Relaxed structures from a DFT study of these cases:
- C on O's site with added H near the interface of amorphous SiO2 on β-Ga2O3(-201)
- C on O's site near the interface of amorphous SiO2 on β-Ga2O3(-201)

They can include metastable forms and reference structures, such as a clean host or a free molecule. Learned potentials proposed many of the starting structures, and made any amorphous part.

A periodic cell (CGa60HO155Si33, charge +2, net moment 1 μB), relaxed in r2SCAN:
250
Lattice="10.5862 0 0 0.3246 10.5813 0 0 0 27.0751" pbc="T T T"
Ga 7.999 0.578 0.323
Ga 4.112 6.789 0.274
Ga 10.271 2.887 0.575
Ga 1.774 4.744 0.649
O 9.776 1.111 0.808
O 8.062 9.378 0.84
O 3.517 5.141 0.865
O 5.83 7.146 0.874
O 9.003 6.561 1.026
O 1.406 3.039 1.149
O 2.059 0.341 1.198
Ga 6.387 8.819 1.229
O 10.787 8.888 1.217
O 3.045 7.974 1.33
O 6.945 1.619 1.369
O 4.106 2.362 1.44
O 6.298 4.468 1.425
O 9.079 3.86 1.522
O 5.139 10.086 1.451
O 0.844 5.956 1.655
Ga 0.152 0.073 2.223
Ga 7.45 3.223 2.232
Ga 4.567 4.061 2.185
Ga 9.05 8.425 2.198
Ga 5.315 1.19 2.27
Ga 6.591 6.093 2.299
Ga 3.531 9.586 2.339
Ga 2.473 2.075 2.382
Ga 1.486 7.53 2.367
Ga 9.703 5.446 2.49
O 7.211 7.982 2.926
O 9.527 10.03 3.204
O 0.79 1.491 3.305
O 1.729 9.281 3.27
O 3.489 0.708 3.41
O 5.784 2.853 3.403
O 3.002 3.639 3.413
O 7.971 5.314 3.414
O 5.102 5.648 3.383
O 10.065 7.274 3.378
O 6.346 0.094 3.596
O 8.518 2.28 3.606
O 4.525 8.533 3.645
O 10.707 4.378 3.719
O 2.311 6.527 3.766
Ga 8.03 0.592 4.069
Ga 10.219 2.67 4.13
Ga 1.845 4.798 4.174
Ga 4.046 6.856 4.198
Ga 6.203 9.02 4.179
Ga 1.577 9.359 5.132
Ga 3.411 0.904 5.236
Ga 5.59 3.059 5.195
Ga 7.776 5.193 5.242
Ga 9.956 7.274 5.226
O 5.075 1.393 5.834
O 7.268 3.534 5.839
O 3.206 9.824 5.848
O 9.451 5.633 5.889
O 1.029 7.75 5.859
O 0.412 10.553 5.907
O 7.91 0.681 5.965
O 2.246 2.106 6.02
O 10.073 2.78 6.023
O 6.596 6.388 6.002
O 8.742 8.456 5.956
O 6.03 9.14 6.024
O 4.443 4.206 6.078
O 1.664 4.89 6.059
O 3.858 7.007 6.059
Ga 0.696 1.507 6.938
Ga 9.417 9.998 6.888
Ga 6.107 0.313 7.004
Ga 8.318 2.421 7.014
Ga 2.854 3.642 7.049
Ga 5.051 5.775 7.03
Ga 2.085 6.614 7.017
Ga 4.269 8.77 7.037
Ga 10.488 4.522 7.072
Ga 7.219 7.891 7.054
O 9.584 1.093 7.973
O 6.772 1.832 8.036
O 7.633 9.666 8.013
O 1.07 3.289 8.112
O 8.929 3.919 8.134
O 3.26 5.392 8.075
O 0.537 6.066 8.128
O 5.466 7.545 8.054
O 2.751 8.117 8.101
O 4.854 10.322 8.091
O 10.396 8.963 8.25
O 1.635 0.475 8.349
O 3.832 2.576 8.322
O 6.059 4.729 8.296
O 8.224 6.82 8.326
Ga 5.549 3.025 8.687
Ga 9.93 7.265 8.813
Ga 1.574 9.282 8.754
Ga 3.366 0.904 8.948
Ga 7.755 5.121 8.86
Ga 10.085 0.646 9.667
Ga 7.42 9.93 9.832
Ga 3.075 5.57 9.905
Ga 5.261 7.736 9.888
Ga 0.895 3.466 9.964
H 7.429 1.975 10.443
O 4.77 6.027 10.428
O 6.936 8.251 10.447
O 1.042 9.748 10.512
O 9.037 10.398 10.529
O 5.893 0.598 10.593
O 5.615 2.973 10.599
O 2.589 3.922 10.574
O 0.356 1.869 10.678
O 7.535 5.255 10.75
O 2.003 6.882 10.722
O 9.79 7.369 10.692
O 4.149 8.953 10.68
O 3.134 1.153 10.793
O 10.374 4.669 10.892
C 6.49 1.859 10.982
Ga 7.94 7.085 11.576
Ga 10.132 9.201 11.646
Ga 5.741 5.027 11.695
Ga 0.497 6.236 11.691
Ga 2.746 8.295 11.809
Ga 1.416 0.747 11.945
Ga 3.487 2.786 11.933
Ga 8.843 4.14 11.965
Ga 4.578 10.47 11.962
O 8.614 8.644 12.529
O 6.361 6.505 12.628
O 2.84 9.963 12.64
O 10.352 0.14 12.728
O 4.263 4.374 12.714
O 0.734 7.922 12.807
O 4.577 1.528 12.932
Ga 6.361 1.94 12.925
O 1.919 2.324 12.941
O 1.452 5.161 12.984
O 8.958 5.955 12.95
O 3.679 7.209 13.012
O 5.682 9.39 13.136
O 9.686 2.982 13.431
O 6.824 3.641 13.523
Ga 3.144 5.594 13.598
Ga 7.439 9.451 13.633
Ga 9.294 1.216 13.683
Ga 0.832 3.563 13.748
O 7.518 0.673 13.755
Ga 5.379 7.639 13.75
Si 8.438 6.601 14.432
Si 0.593 7.941 14.457
O 7.334 7.819 14.57
O 1.661 6.89 15.049
O 9.775 7.343 15
O 0.921 9.432 14.97
Si 7.019 3.957 15.117
O 7.891 5.316 15.276
O 0.726 4.246 15.44
O 4.772 7.312 15.422
O 9.412 0.583 15.611
O 3.148 5.17 15.633
O 7.717 2.619 15.739
O 5.559 4.104 15.8
Si 1.501 5.54 15.959
Si 0.62 10.465 16.166
O 1.284 1.138 16.368
Si 8.18 1.305 16.541
O 3.263 2.834 16.48
Si 4.144 4.173 16.545
Si 4.855 8.097 16.793
O 6.967 0.324 16.927
O 3.933 9.457 16.875
O 6.404 8.505 17.125
Si 2.198 2.037 17.398
O 0.961 5.978 17.386
O 0.492 9.575 17.475
O 9.028 1.675 17.84
O 4.272 7.227 18.042
Si 6.802 9.769 18.038
O 4.299 4.666 18.07
O 8.219 4.137 18.199
O 3.132 1.125 18.32
O 1.311 2.973 18.369
Si 3.859 10.157 18.356
O 6.471 6.064 18.746
O 9.154 6.453 18.719
Si 10.775 6.301 18.788
Si 4.857 5.984 18.882
O 5.423 10.119 18.865
Si 8.541 2.745 18.954
Si 1.006 9.243 18.995
O 8.048 9.48 19.023
Si 7.919 5.465 19.098
O 2.594 9.502 19.156
O 0.773 7.69 19.32
O 7.128 2.236 19.56
Si 0.687 3.482 19.795
O 0.577 5.093 19.769
O 10.562 10.14 19.875
O 9.784 2.859 19.97
Si 9.013 9.798 20.299
O 4.343 6.026 20.403
O 7.884 4.986 20.636
O 8.04 0.435 21.112
Si 6.929 1.594 21.05
O 1.552 3.082 21.068
O 5.431 1.022 21.204
O 9.138 8.544 21.309
O 3.302 10.388 21.727
Si 7.304 4.378 22.033
Si 4.417 5.658 22
O 7.339 2.758 22.087
Si 4.167 0.861 22.201
O 5.746 4.761 22.195
O 3.571 2.326 22.447
Si 2.376 3.39 22.427
O 3.06 4.853 22.392
O 0.92 8.838 22.533
Si 9.865 8.67 22.763
Si 2.184 9.84 22.833
O 4.554 6.949 22.966
O 8.288 4.957 23.161
O 1.199 0.626 23.36
O 9.287 10.025 23.455
O 4.752 0.368 23.622
O 9.382 7.362 23.584
O 1.397 3.175 23.729
O 3.112 9.226 23.999
Si 8.302 6.256 24.122
O 6.781 6.728 24.241
Si 0.864 1.792 24.399
Si 5.246 7.173 24.447
O 9.865 1.649 24.704
Si 4.438 9.911 24.667
Si 8.981 0.259 24.847
O 5.471 8.723 24.923
O 7.648 0.697 25.617
O 8.733 5.81 25.597
O 4.307 6.514 25.57
O 1.557 1.521 25.86
O 9.945 9.721 25.864
O 3.72 0.079 26.05
O 0.274 7.239 26.27
O 1.825 9.421 26.284
Si 2.226 0.246 26.629
Si 0.399 8.798 26.636
O 0.152 4.631 26.664
Si 9.826 6.052 26.732

A periodic cell (CGa60HO155Si33, charge +1), relaxed in r2SCAN:
250
Lattice="10.5862 0 0 0.3246 10.5813 0 0 0 27.0751" pbc="T T T"
Ga 4.125 6.827 0.293
Ga 8.016 0.593 0.357
Ga 10.288 2.893 0.617
Ga 1.786 4.763 0.669
O 9.803 1.112 0.825
O 3.539 5.163 0.854
O 5.848 7.168 0.897
O 8.074 9.394 0.883
O 8.994 6.539 1.04
O 1.445 3.036 1.122
O 2.083 0.333 1.213
O 10.785 8.886 1.249
Ga 6.402 8.836 1.298
O 6.968 1.636 1.407
O 3.063 7.998 1.365
O 4.139 2.38 1.471
O 6.321 4.476 1.458
O 5.161 10.109 1.505
O 9.101 3.859 1.569
O 0.862 5.974 1.676
Ga 4.585 4.086 2.216
Ga 0.178 0.081 2.256
Ga 5.34 1.21 2.322
Ga 7.469 3.235 2.288
Ga 6.614 6.107 2.323
Ga 9.063 8.455 2.252
Ga 2.497 2.094 2.394
Ga 1.51 7.542 2.406
Ga 3.552 9.602 2.389
Ga 9.724 5.461 2.517
O 7.228 7.998 2.967
O 9.551 10.053 3.245
O 0.815 1.521 3.306
O 1.745 9.303 3.306
O 3.509 0.734 3.444
O 3.014 3.664 3.413
O 7.99 5.325 3.447
O 5.121 5.67 3.402
O 10.078 7.286 3.401
O 5.808 2.868 3.452
O 6.379 0.103 3.631
O 8.55 2.287 3.648
O 0.152 4.393 3.739
O 4.556 8.542 3.676
O 2.354 6.531 3.774
Ga 8.055 0.606 4.134
Ga 10.252 2.686 4.172
Ga 1.873 4.816 4.219
Ga 6.222 9.042 4.241
Ga 4.076 6.869 4.253
Ga 1.599 9.392 5.186
Ga 3.443 0.925 5.277
Ga 5.628 3.067 5.257
Ga 7.81 5.217 5.28
Ga 9.981 7.306 5.261
O 1.081 7.746 5.832
O 0.106 0.019 5.936
O 5.111 1.398 5.876
O 7.311 3.555 5.869
O 9.486 5.658 5.917
O 3.25 9.837 5.865
O 7.916 0.706 6.019
O 8.752 8.486 5.964
O 2.297 2.129 6.075
O 10.123 2.812 6.051
O 4.483 4.232 6.104
O 1.713 4.907 6.092
O 6.624 6.391 6.06
O 3.894 7.02 6.104
O 6.047 9.158 6.077
Ga 9.452 10.017 6.948
Ga 0.735 1.531 7.021
Ga 8.333 2.448 7.049
Ga 6.129 0.361 7.1
Ga 2.925 3.652 7.104
Ga 10.543 4.533 7.082
Ga 5.089 5.773 7.105
Ga 2.117 6.658 7.064
Ga 7.239 7.915 7.087
Ga 4.281 8.791 7.096
O 9.573 1.159 7.98
O 7.669 9.685 8.042
O 6.776 1.898 8.126
O 1.121 3.301 8.135
O 3.31 5.402 8.097
O 5.489 7.563 8.1
O 2.757 8.171 8.139
O 10.504 8.877 8.121
O 8.982 3.936 8.171
O 0.58 6.055 8.153
O 4.917 10.337 8.173
O 1.718 0.47 8.324
O 3.92 2.603 8.417
O 6.104 4.721 8.398
O 8.252 6.84 8.364
Ga 9.977 7.272 8.827
Ga 1.547 9.357 8.837
Ga 7.811 5.138 8.905
Ga 3.388 0.921 8.975
Ga 5.601 3.046 8.998
Ga 9.5 1.17 9.81
Ga 3.123 5.566 9.92
Ga 5.251 7.794 9.927
Ga 7.642 9.831 9.887
Ga 0.926 3.453 9.986
O 9.423 9.989 10.191
H 7.704 2.759 10.504
O 4.787 6.087 10.458
O 6.95 8.248 10.463
O 0.474 1.775 10.553
O 2.596 3.936 10.589
O 2.033 6.813 10.721
O 9.804 7.286 10.707
O 1.377 9.424 10.691
O 6.822 0.854 10.781
O 3.225 1.132 10.822
O 7.637 5.186 10.825
O 4.219 9.026 10.777
C 7.992 1.793 10.921
O 5.485 3.265 10.916
O 10.333 4.604 10.911
Ga 0.541 6.195 11.644
Ga 7.951 7.146 11.623
Ga 10.27 9.144 11.64
Ga 2.68 8.378 11.734
Ga 5.655 5.023 11.755
Ga 1.432 0.731 11.907
Ga 3.536 2.857 11.923
Ga 8.811 4.384 12.097
Ga 4.476 10.457 12.175
Ga 6.346 2.024 12.413
O 8.619 8.75 12.465
O 10.32 0.197 12.617
O 6.355 6.528 12.611
Ga 8.996 1.416 12.691
O 4.177 4.457 12.849
O 0.675 7.859 12.834
O 2.798 10.003 12.782
O 4.665 1.563 12.866
O 1.928 2.33 12.886
O 1.409 5.168 12.979
O 8.927 6.047 13.008
O 3.627 7.305 12.996
O 9.642 3.107 13.176
O 5.696 9.422 13.184
O 6.945 3.683 13.283
O 7.441 0.8 13.543
Ga 3.065 5.712 13.639
Ga 7.479 9.565 13.623
Ga 0.812 3.537 13.675
Ga 5.357 7.667 13.714
Si 8.379 6.633 14.5
Si 0.541 7.901 14.475
O 7.342 7.895 14.55
O 0.863 9.398 14.928
Si 6.969 3.892 14.954
O 1.627 6.835 15.039
O 9.748 7.286 15.088
O 7.766 5.299 15.214
O 0.661 4.19 15.379
O 4.787 7.243 15.383
O 7.665 2.59 15.613
O 5.463 3.983 15.565
O 9.216 0.344 15.657
O 3.085 5.132 15.655
Si 1.44 5.469 15.939
Si 0.459 10.428 16.107
O 1.103 1.142 16.299
Si 8.087 1.248 16.424
O 3.183 2.77 16.423
Si 4.116 4.079 16.444
Si 4.817 8.03 16.76
O 3.874 9.374 16.835
O 6.809 0.355 16.886
O 6.347 8.477 17.132
Si 2.071 1.989 17.312
O 0.874 5.907 17.353
O 0.524 9.508 17.42
O 8.89 1.676 17.75
O 4.391 4.559 17.965
O 4.209 7.126 17.974
Si 6.72 9.787 18
O 2.976 1.042 18.229
O 8.102 4.127 18.168
O 1.248 2.952 18.325
Si 3.78 10.101 18.3
O 9.093 6.433 18.689
Si 4.825 5.9 18.815
O 6.43 6.085 18.757
Si 10.711 6.261 18.755
O 5.334 10.12 18.827
Si 8.426 2.714 18.881
Si 0.982 9.184 18.94
O 7.974 9.52 18.997
Si 7.864 5.449 19.083
O 2.571 9.412 19.154
O 0.729 7.637 19.289
O 7.036 2.212 19.553
Si 0.586 3.44 19.74
O 0.49 5.052 19.74
O 10.535 10.091 19.811
O 9.684 2.819 19.885
Si 8.986 9.795 20.249
O 4.285 5.916 20.334
O 7.854 4.969 20.623
Si 6.919 1.557 21.045
O 8.089 0.458 21.081
O 1.402 3.055 21.052
O 5.47 0.882 21.26
O 9.087 8.556 21.288
O 3.297 10.3 21.711
Si 4.374 5.599 21.943
Si 7.275 4.35 22.014
O 7.307 2.731 22.079
Si 4.125 0.824 22.158
O 3.54 2.31 22.188
O 5.712 4.721 22.164
Si 2.328 3.345 22.343
O 3.009 4.81 22.339
O 0.876 8.801 22.517
Si 9.815 8.663 22.744
Si 2.155 9.786 22.81
O 4.509 6.889 22.916
O 8.259 4.925 23.148
O 1.182 0.591 23.302
O 9.268 10.016 23.472
O 9.316 7.352 23.557
O 4.564 0.501 23.678
O 1.453 3.107 23.712
O 3.062 9.192 24.006
Si 8.268 6.224 24.113
O 6.732 6.645 24.243
Si 0.91 1.732 24.388
Si 5.219 7.178 24.379
Si 4.401 9.893 24.638
O 9.916 1.61 24.734
O 5.518 8.756 24.676
Si 8.992 0.245 24.869
O 7.673 0.717 25.645
O 8.726 5.795 25.587
O 4.282 6.647 25.571
O 1.655 1.442 25.816
O 9.93 9.696 25.884
O 4.079 10.491 26.11
O 0.248 7.226 26.287
O 1.809 9.381 26.314
Si 2.257 0.179 26.652
O 0.144 4.629 26.692
Si 9.802 6.037 26.742
Si 0.379 8.779 26.668

A periodic cell (CGa60HO155Si33, charge -1), relaxed in r2SCAN:
250
Lattice="10.5862 0 0 0.3246 10.5813 0 0 0 27.0751" pbc="T T T"
Ga 4.08 6.835 0.332
Ga 7.978 0.6 0.351
Ga 10.252 2.901 0.631
Ga 1.754 4.764 0.686
O 9.765 1.119 0.809
O 3.501 5.161 0.86
O 5.813 7.181 0.888
O 8.033 9.401 0.86
O 8.965 6.572 1.047
O 1.41 3.036 1.121
O 2.042 0.352 1.203
O 10.752 8.908 1.234
Ga 6.361 8.85 1.305
O 6.918 1.655 1.368
O 6.284 4.482 1.432
O 3.001 8.014 1.356
O 4.098 2.382 1.451
O 9.048 3.886 1.53
O 5.109 10.117 1.474
O 0.803 6.002 1.632
Ga 4.554 4.083 2.209
Ga 9.022 8.456 2.235
Ga 0.133 0.086 2.263
Ga 5.3 1.214 2.311
Ga 7.43 3.242 2.279
Ga 6.577 6.108 2.309
Ga 2.462 2.094 2.398
Ga 1.447 7.555 2.42
Ga 3.507 9.615 2.396
Ga 9.677 5.468 2.528
O 7.198 7.997 2.946
O 9.503 10.056 3.227
O 0.774 1.524 3.297
O 1.689 9.321 3.3
O 3.476 0.739 3.43
O 5.773 2.874 3.426
O 2.978 3.667 3.392
O 7.945 5.313 3.426
O 5.072 5.677 3.361
O 10.047 7.294 3.382
O 6.359 0.092 3.578
O 8.527 2.271 3.604
O 4.538 8.53 3.62
O 10.717 4.368 3.681
O 2.317 6.515 3.732
Ga 8.016 0.607 4.151
Ga 10.213 2.68 4.19
Ga 1.836 4.808 4.215
Ga 4.033 6.872 4.23
Ga 6.19 9.043 4.227
Ga 5.571 3.08 5.241
Ga 1.505 9.438 5.2
Ga 3.379 0.939 5.282
Ga 7.757 5.218 5.276
Ga 9.916 7.334 5.255
O 5.071 1.4 5.816
O 7.263 3.545 5.827
O 9.453 5.654 5.837
O 1.022 7.766 5.79
O 3.192 9.83 5.788
O 8.693 8.532 5.907
O 0.012 0.059 5.954
O 7.846 0.729 6.018
O 2.21 2.145 6.024
O 10.056 2.823 6.043
O 4.409 4.263 6.028
O 6.553 6.419 5.963
O 5.99 9.165 6.035
O 1.652 4.919 6.061
O 3.825 7.034 6.061
Ga 2.057 6.674 7.042
Ga 7.182 7.925 7.034
Ga 9.362 10.062 7.003
Ga 6.061 0.375 7.098
Ga 0.645 1.572 7.072
Ga 8.258 2.466 7.087
Ga 2.858 3.664 7.068
Ga 10.472 4.55 7.079
Ga 5.027 5.795 7.059
Ga 4.204 8.8 7.068
O 5.426 7.559 8.037
O 7.609 9.66 8.003
O 4.813 10.357 8.032
O 9.455 1.219 8.065
O 6.69 1.906 8.133
O 1.068 3.307 8.1
O 8.904 3.989 8.108
O 3.253 5.418 8.056
O 0.523 6.083 8.085
O 2.66 8.2 8.072
O 10.413 8.919 8.131
O 8.236 6.826 8.222
O 1.686 0.479 8.256
O 3.882 2.61 8.304
O 6.069 4.744 8.282
Ga 9.922 7.279 8.789
Ga 1.473 9.4 8.812
Ga 3.356 0.939 8.918
Ga 7.743 5.177 8.9
Ga 5.527 3.116 8.966
Ga 3.073 5.531 9.9
Ga 5.229 7.702 9.895
Ga 7.559 9.658 9.872
Ga 9.203 1.375 9.972
Ga 0.913 3.38 9.984
O 9.253 10.132 10.264
O 4.742 6.03 10.434
O 6.969 8.017 10.354
O 5.939 0.203 10.55
H 6.365 1.083 10.541
O 0.407 1.714 10.508
O 2.575 3.894 10.535
O 9.789 7.313 10.638
O 4.175 8.971 10.619
O 1.31 9.4 10.641
O 3.196 1.152 10.73
O 5.332 3.34 10.803
O 10.315 4.596 10.766
O 7.583 5.248 10.757
O 2.006 6.756 10.757
C 8.117 2.235 11.326
Ga 0.407 6.175 11.604
Ga 7.933 7.015 11.624
Ga 10.225 9.182 11.611
Ga 2.667 8.422 11.657
Ga 8.811 4.013 11.814
Ga 5.663 4.979 11.753
Ga 1.472 0.744 11.873
Ga 3.619 2.817 11.854
Ga 4.661 10.449 11.93
O 8.596 8.679 12.39
Ga 6.552 2.035 12.52
O 6.319 6.477 12.626
O 2.934 10.039 12.638
O 10.413 0.128 12.67
O 4.81 1.547 12.727
Ga 9.125 1.403 12.846
O 2.002 2.325 12.836
O 4.113 4.468 12.828
O 0.712 7.854 12.801
O 1.284 5.132 12.901
O 8.946 5.938 12.912
O 3.627 7.372 12.927
O 5.737 9.363 13.119
Ga 2.935 5.773 13.267
O 9.738 3.098 13.404
O 6.75 3.699 13.437
Ga 7.511 9.486 13.611
O 7.55 0.69 13.704
Ga 0.888 3.492 13.716
Ga 5.351 7.647 13.691
Si 8.473 6.549 14.415
Si 0.653 7.812 14.438
O 7.435 7.817 14.528
O 1.777 6.71 14.939
Si 6.982 3.919 15.04
O 9.858 7.187 15.009
O 0.982 9.283 14.998
O 7.88 5.273 15.24
O 1.022 4.103 15.434
O 4.814 7.265 15.375
O 9.375 0.367 15.697
O 7.694 2.588 15.662
O 5.57 4.101 15.832
Si 1.614 5.459 16.025
Si 0.605 10.402 16.103
O 1.286 1.102 16.253
O 3.193 5.252 16.285
Si 8.177 1.238 16.401
O 3.4 2.741 16.561
Si 4.24 4.11 16.733
Si 4.882 7.987 16.772
O 6.926 0.306 16.882
O 3.928 9.325 16.893
O 6.414 8.442 17.14
Si 2.197 1.962 17.307
O 0.739 6.014 17.252
O 0.654 9.568 17.479
O 8.932 1.7 17.759
O 4.328 7.077 18.015
Si 6.806 9.757 17.984
O 8.133 4.18 18.233
O 3.006 0.988 18.295
O 1.319 2.912 18.298
O 4.613 4.462 18.289
Si 3.86 10.063 18.345
Si 10.758 6.286 18.734
O 9.147 6.468 18.826
O 5.431 10.11 18.833
Si 8.478 2.739 18.88
Si 4.924 5.92 18.954
O 6.519 6.184 18.98
Si 1.081 9.184 18.983
O 8.059 9.492 18.994
Si 7.931 5.474 19.194
O 2.674 9.364 19.235
O 0.811 7.634 19.306
O 7.098 2.232 19.579
Si 0.667 3.436 19.692
O 0.612 5.048 19.661
O 9.755 2.843 19.873
O 10.612 10.071 19.868
Si 9.047 9.78 20.25
O 4.304 6.036 20.444
O 7.949 4.929 20.719
Si 6.954 1.549 21.046
O 1.484 3.067 21.02
O 8.113 0.437 21.081
O 5.485 0.902 21.25
O 9.121 8.539 21.297
O 3.313 10.309 21.738
Si 4.4 5.621 22.011
O 7.313 2.7 22.125
Si 7.299 4.321 22.073
Si 4.16 0.815 22.174
O 5.74 4.73 22.198
O 3.558 2.293 22.277
Si 2.351 3.345 22.348
O 3.045 4.802 22.39
O 0.893 8.79 22.559
Si 9.827 8.644 22.757
Si 2.171 9.786 22.83
O 4.521 6.896 23
O 8.245 4.885 23.245
O 1.188 0.585 23.32
O 9.255 9.993 23.471
O 9.324 7.328 23.562
O 4.649 0.44 23.667
O 1.417 3.114 23.683
O 3.087 9.195 24.02
Si 8.271 6.221 24.156
O 6.744 6.676 24.281
Si 0.877 1.746 24.374
Si 5.223 7.174 24.461
O 9.879 1.613 24.687
Si 4.412 9.902 24.669
O 5.499 8.746 24.818
Si 8.969 0.244 24.858
O 7.649 0.715 25.628
O 8.722 5.819 25.632
O 4.27 6.604 25.614
O 1.597 1.482 25.818
O 9.916 9.708 25.875
O 3.719 -0.001 26.09
O 0.244 7.246 26.282
O 1.793 9.415 26.293
Si 2.22 0.222 26.649
O 10.72 4.637 26.683
Si 0.37 8.799 26.664
Si 9.812 6.056 26.777
